Crystal; Space group; Theory; Remark; Excess enthalpy over a mechanical mixture of Cmmm Fe2Co3PtNi2 and Cmmm Mn2Co3PtNi2 [meV atom⁻¹]
MnFeCo3PtNi2; P2/m; r2SCAN+rVV10; doubtful: it includes the strain energy of another functional's geometry; -6.479